{"compound": "Si(001)-(2×1)-H surface with SB steps (rebonded)", "system": "reaction Si2H6(g) + H* → SiH3* + SiH4(g) (exchange with a surface group; the molecule's Si atom gives one of its own H atoms to the leaving group, and takes the surface's) at a surface Si atom that is rebonded to a step, surface supercell of 4.73 nm²", "method": "HSE06-D3(BJ)//r2SCAN+rVV10", "remark": "not checked against measurements", "adsorption energy before reaction (negative if bound) [eV]": -0.56, "reaction energy (from the separated reactants to the separated products) [eV]": -0.38, "reaction energy (from the separated reactants to the adsorbed products, before desorption) [eV]": -0.67, "desorption energy of the gaseous product [eV]": 0.29}
{"compound": "In-Zn-O in the amorphous phase (In:Zn at. ratio 1:2)", "system": "Zn atom (bonded to 3 O; 3.35 Å from the defect) at interstitial H (charge +1; as a hydroxyl; nearest metals Zn at 2.4 Å, Zn at 2.6 Å, Zn at 2.6 Å, In at 2.7 Å and In at 2.8 Å)", "method": "HSE06 on r2SCAN geometries", "remark": "such values missed their lab check; a learned potential made the glass", "quadrupole coupling C_Q of ⁶⁷Zn [MHz]": 53.5}
{"compound": "180° domain wall parallel to (21-30) in Al0.667Ga0.333N (wurtzite, P6_3mc)", "system": "IDB* model, kink interval 2½ cells, step mechanism: kink motion, random configurations: 1, sites: 216", "method": "r2SCAN on r2SCAN+rVV10 geometries", "remark": "not checked against measurements", "wall energy [mJ/m²]": 324}
{"compound": "gas-phase reaction e + AsHCl2 → AsCl2 + H⁺ + 2e", "method": "ωB97M-V//ωB97X-D3(BJ)", "remark": "not checked against measurements", "thermochemical threshold energy at 0 K [eV]": 16.19}
{"compound": "gas-phase reaction Ir(Me-amd)(C2H4)2 → Ir(C2H4)2 + Me-amd", "system": "Me-amd: N,N'-dimethylacetamidinato", "method": "PBE0-D3(BJ)", "shortest Ir-N distance to the leaving ligand in the reactant [Å]": 2.064, "longest Ir-N distance to the leaving ligand in the reactant [Å]": 2.071, "total Wiberg-Mayer bond order to the leaving ligand": 0.88, "Bader charge on the leaving ligand in the reactant [e]": -0.42, "electronic dissociation energy to unrelaxed fragments [kJ/mol]": 509}
{"compound": "low-density a-InGaZnO4 (ρ = 4.75 g/cm³)", "system": "O atom (bonded to 2 Ga and 1 Zn; 3.14 Å from the defect) at interstitial H (charge -1; as a hydroxyl; nearest metals Zn at 2.6 Å, Zn at 2.6 Å, In at 2.7 Å, Ga at 2.8 Å and Ga at 3.1 Å)", "method": "HSE06 on r2SCAN geometries", "remark": "such values missed their lab check; a learned potential made the glass; metals trap two of the electrons, and in HSE06 such forms are almost never as stable as charge +1", "quadrupole coupling C_Q of ¹⁷O [MHz]": -4.57}
{"compound": "OH⁻ + AlH fragmentation channel in DEA to gaseous AlH(OH)", "method": "ωB97M-V//ωB97X-D3(BJ)", "remark": "not checked against measurements", "thermochemical threshold energy at 0 K [eV]": 2.16}
{"compound": "gas-phase DI channel e⁻ + SiH(NSi2H6) → 2e⁻ + Si(NSi2H6)⁺ + H", "method": "ωB97M-V//ωB97X-D3(BJ)", "remark": "not checked against measurements", "thermochemical threshold energy at 0 K [eV]": 9.39}
{"compound": "O vacancy with added 2 H near the interface of HfO2 on Si(001)", "system": "0.3 Å into the amorphous HfO2 from interface 1, the upper (001) face of Si against HfO2", "method": "DFT-r2SCAN", "remark": "one site in one model; the defect moves or rebonds away from this site; a nearby site is lower; the passivant doesn't stay bonded at the defect; its depth differs with its charge; not checked against measurements", "binding energy (positive if bound) relative to 2 separate atoms of interstitial H 6.9 Å into the amorphous HfO2 (Fermi level at the VBM of Si) [eV]": 0.43}
{"compound": "gas-phase reaction ScCp3 + HF → ScCp2F + CpH", "method": "transition-state theory on r2SCAN-D4//PBE0-D3(BJ)", "remark": "not checked against measurements; the reactants first form a complex; the barrier from the reactants' complex may be much higher; at the collision or kT/h limit", "log10 of the rate per molecule in s⁻¹ under 100 Pa of the co-reactant (400 °C)": 6.9}
{"compound": "reaction Ir(MeCp)(cod)* → Ir(cyclo[CCH2CH2CHCHCH2CH2CH])(MeCp)* + H* on Ir(111) precovered with 1.2 (MeCp) per nm²", "system": "1.61 nm² cell, cod: 1,5-cyclooctadiene", "method": "RPBE//rev-vdW-DF2", "remark": "the barrier may be too high, as the path starts above the reactants' lowest state; it binds differently on the clean surface; the clean surface's value is doubtful", "energy of the transition state less that on the clean surface, both relative to the gas [eV]": 0.90}
{"compound": "gaseous PbF⁻", "system": "triplet, anion of: lead monofluoride", "method": "ωB97X-D3(BJ)", "Hirshfeld charge on the Pb atom [e]": -0.53, "Hirshfeld charge on the F atom [e]": -0.47, "Hirshfeld spin population on the Pb atom": 1.94, "Hirshfeld spin population on the F atom": 0.06}
{"compound": "one Au atom on free-standing monolayer 1H-MoS2 with one S vacancy in the upper face, at 4% biaxial tension", "system": "at the transition state for passing through", "method": "r2SCAN+rVV10", "height above the sheet's mid-plane [Å]": -2.16, "Bader charge of Au [e]": 0.14, "Hirshfeld moment of Au [μB]": 0.01, "net spin moment [μB]": 1, "shortest Au-S distance [Å]": 2.27, "shortest Au-Mo distance [Å]": 2.69}
{"compound": "cyclo[C(CCH)CHCH(O)CHCH] adsorbed on Ru(10-11)", "method": "rev-vdW-DF2", "shortest bond from adsorbate C to surface Ru [Å]": 2.03, "shortest bond from adsorbate O to surface Ru [Å]": 2.06, "longest C-C bond length within the adsorbate [Å]": 1.53, "C-O bond length within the adsorbate [Å]": 1.46}
{"compound": "quicksilver", "space_group": "R-3m, No. 166", "system": "geometry optimized at the r²SCAN level", "method": "HSE06 + Boltzmann transport with a constant mean free path", "remark": "not checked against measurements; the lattice has imaginary phonons at 295 K in one or more functionals", "transverse orbital magnetoresistance Δρ/ρ (averaged over three axes, with field times mean free path at 100 T nm) [%]": 0.39, "transverse orbital magnetoresistance Δρ/ρ (averaged over three axes, with field times mean free path at 1000 T nm) [%]": 19, "longitudinal orbital magnetoresistance Δρ/ρ (averaged over three axes, with field times mean free path at 100 T nm) [%]": 0.29, "longitudinal orbital magnetoresistance Δρ/ρ (averaged over three axes, with field times mean free path at 1000 T nm) [%]": 15}
{"compound": "stage-1 rubidium graphite", "system": "r2SCAN-optimized geometry with lattice parameters a < b < c", "method": "DFT-HSE06", "product ρλ of resistivity and mean free path (constant mean free path, along a) [×10⁻¹⁶ Ω m²]": 15.9, "product ρλ of resistivity and mean free path (constant mean free path, along b) [×10⁻¹⁶ Ω m²]": 15.7, "product ρλ of resistivity and mean free path (constant mean free path, along c) [×10⁻¹⁶ Ω m²]": 178, "product ρλ of resistivity and mean free path (constant mean free path, from the conductivity's mean over directions) [×10⁻¹⁶ Ω m²]": 22.7}
{"compound": "amorphous HfO2 surface bearing 6.7 OH groups per nm²", "system": "reaction [C6H6N]* + Hf(MeCp)2Me(OMe) → Me* + [C6H6N]Hf(MeCp)2(OMe) (Hf(MeCp)2Me(OMe) = methoxo(methyl)bis(methylcyclopentadienyl)hafnium) at a full inhibitor layer of aniline (bound by aniline + OH* → C6H6N* + H2O; 4.2 per nm²), less one molecule per cell,, supercell area of 1.19 nm²", "method": "optB88-vdW//r2SCAN+rVV10", "remark": "not checked against measurements; one patch of a glass that a learned potential made", "transition-state energy (relative to the separated reactants) [eV]": 1.15, "activation barrier (from the adsorbed state) [eV]": 2.28, "reaction energy (from the separated reactants to the adsorbed products) [eV]": -0.60, "reaction energy (from the separated reactants to the separated products) [eV]": 0.74}
{"compound": "gas-phase negative ion formation via e⁻ + IF5 → IF4⁻ + F", "method": "PBE0-D3(BJ)//ωB97X-D3(BJ)", "remark": "not checked against measurements", "thermochemical threshold energy at 0 K [eV]": -1.05}
{"compound": "GeH(GeH3)F-H oxidation at the Ge-H bond (Ge cluster model, oxidant: AcOOH, solvent: water)", "system": "multistep oxidation in 1 M etchant with 3 extra explicit solvent waters", "method": "ωB97M-V/SMD//B3LYP-D4", "remark": "this method missed its lab check; B3LYP-D4 and ωB97M-V disagree, so the saddle may be misplaced; probably too high, as this functional overestimates saddles with a long O-O bond; ωB97M-V's barriers for Ge and SiGe are far above those from measured etch rates", "gas-phase electronic part of the Gibbs energy barrier at 25 °C [kJ/mol]": 75.9, "continuum solvation part of the Gibbs energy barrier at 25 °C [kJ/mol]": 8.8, "zero-point part of the Gibbs energy barrier at 25 °C [kJ/mol]": -1.9, "thermal enthalpy part of the Gibbs energy barrier at 25 °C [kJ/mol]": 2.4, "entropic (-TΔS) part of the Gibbs energy barrier at 25 °C [kJ/mol]": 48.2}
{"compound": "In-Ga-O in the amorphous phase (In:Ga at. ratio 1:1)", "system": "O atom (bonded to 2 In and 1 Ga; 2.81 Å from the defect) at an O vacancy holding two H (charge 0; as two H on metals; the missing O was bonded to 1 In and 2 Ga; nearest metals Ga at 1.8 Å, In at 2.1 Å, Ga at 2.9 Å, Ga at 3.0 Å and Ga at 3.3 Å)", "method": "DFT-r2SCAN", "remark": "not checked against measurements; a learned potential made the glass; includes a lasting rearrangement of the glass; with the core hole its sign may differ", "initial-state O 1s binding-energy shift (relative to its element's mean in the defect-free film) [eV]": -0.12, "initial-state O 1s binding-energy shift (relative to the same atom without the defect) [eV]": 0.29}
{"compound": "Si2N2O on Si(001)", "system": "Si dangling bond (backed by three Si, a centre of the Pb family) near the interface, 0.8 Å into the Si from interface 1, total charge 0, reaction: Si• + H2 → Si-H + H", "method": "DFT-r2SCAN", "remark": "one path at one site in one model; the released atom ends up bonded, not free; an end point may not be fully relaxed; more than one step, with one saddle converged; the products have a lower arrangement; the same calculation in HSE06 missed its lab check", "reverse barrier [eV]": 0.71}
{"compound": "isolated iridium adatom on the (110) surface of tantalum subjected to 3% tensile biaxial strain", "method": "r2SCAN+rVV10", "remark": "the program warned about an electronic state", "distance to the nearest Ta atom (at the easiest hop's saddle) [Å]": 2.41, "height above the clean surface's outermost atom (at the easiest hop's saddle) [Å]": 1.78, "Bader charge (at the easiest hop's saddle) [e]": -1.18, "magnitude of its Hirshfeld spin moment (at the easiest hop's saddle) [μB]": 0.00}
{"compound": "alpha-Zr", "space_group": "P63/mmc", "method": "RPBE", "lattice constant a [Å]": 3.260, "lattice constant c [Å]": 5.208, "experiment": "a = 3.23 Å (hexagonal)"}
{"compound": "gas-phase reaction RhO2 → Rh + O2", "method": "rev-vdW-DF2//PBE0-D3(BJ)", "remark": "the same calculation in ωB97M-V missed its lab check on main-group barriers; the saddle lies below the separated products", "activation enthalpy at 298 K (one step) [kJ/mol]": 337.2}
{"compound": "wurtzite-type Al0.75Sc0.25N(0001) capacitor with Ta-terminated TaC(111) electrodes at zero bias", "system": "8 cation planes in the film, cation-ordered with zigzag chains of the minority species, lattice mismatch taken up by straining the rock-salt TaC, sharp-interface monodomain model", "method": "LDA on r2SCAN+rVV10 geometries", "remark": "not checked against measurements", "out-of-plane electric field in the film (negative if it opposes the polarization) [MV/cm]": -4.7}
{"compound": "gas-phase dissociation SnH(NMe2)⁻ → Sn(NMe2)⁻ + H", "method": "ωB97M-V//ωB97X-D3(BJ)", "remark": "not checked against measurements", "dissociation energy at 0 K [eV]": 2.70}
{"compound": "amorphous 1:1:2 indium-gallium-zinc oxide", "system": "O atom (bonded to 2 In and 2 Zn at 2.03 to 2.20 Å), quenched structure 4, no defects", "method": "DFT-r2SCAN", "remark": "such values missed their lab check; a learned potential made the glass; the sign means little, as η is near 1", "quadrupole coupling C_Q of ¹⁷O [MHz]": -1.68, "field-gradient asymmetry η": 0.99}
{"compound": "bare tungsten(110)", "system": "reaction Mo(PhEt)2 → C16H19Mo* + H* (by C-H scission; Mo(PhEt)2 = bis(ethylbenzene)molybdenum) at a full inhibitor layer of butanethiol (bound by BuSH → C4H9* + S* + ½ H2; 2.7 per nm²), supercell area of 1.48 nm²", "method": "rev-vdW-DF2//r2SCAN+rVV10", "remark": "not checked against measurements; a structure isn't fully relaxed; the inhibitors move aside, over an unknown barrier", "reaction energy (from the separated reactants to the adsorbed products) [eV]": -0.20}
{"compound": "gas-phase dissociative ionization e⁻ + SnH2(py) → SnH(py) + H⁺ + 2 e⁻", "system": "py: pyridine", "method": "ωB97M-V//ωB97X-D3(BJ)", "remark": "not checked against measurements", "thermochemical threshold energy at 0 K [eV]": 16.19}
{"compound": "CsCl-type RhBe", "method": "RPBE", "remark": "not checked against measurements", "ballistic conductance per area (across the (001) plane) [×10¹⁵ S/m²]": 1.34, "ballistic conductance per area (across the (110) plane) [×10¹⁵ S/m²]": 1.37, "ballistic conductance per area (across the (111) plane) [×10¹⁵ S/m²]": 1.38, "ballistic conductance per area (mean over all planes) [×10¹⁵ S/m²]": 1.36}
{"compound": "pseudomorphic Rh film on Pt(111)", "system": "1 monolayer", "method": "r2SCAN+rVV10", "remark": "the slab's magnetism may be an artefact", "work function [eV]": 5.17, "shortest distance from the first layer to substrate Pt [Å]": 2.70, "Bader charge per atom of the first layer [e]": 0.06, "magnitude of the top layer's Hirshfeld spin moment per atom [μB]": 1.25, "top layer's d-band centre relative to the Fermi level [eV]": -1.76}
{"compound": "the reaction Si3H8* → SiH3SiH2* + SiH3* on Sc/Si-terminated ScSi(010) (axes c < a < b)", "method": "harmonic transition-state theory on RPBE//rev-vdW-DF2", "remark": "it probably has a faster way to split", "log10 of the forward rate constant in s⁻¹ (200 °C)": 12.6, "log10 of the forward rate constant in s⁻¹ (300 °C)": 12.8, "log10 of the forward rate constant in s⁻¹ (400 °C)": 12.9, "log10 of the backward rate constant in s⁻¹ (300 °C, per site at unit coverages)": 4.6, "log10 of the reaction probability per collision from the gas (300 °C)": 0.0}